DFT results

Q: What does HSEsol give for Pt3 Se4 Te2 (P3m1, #156) (uniaxial strain ∥ [11-20]: +0.8%)?
A: The density of states within about 0.2 eV of the Fermi energy is 0.228 states/eV per atom.